{"formula": "LiCu2VSe4", "sg": "P-42m", "xc": "DFT-r2SCAN", "elastic shear modulus [GPa]": 10.9, "E [GPa]": 29.2}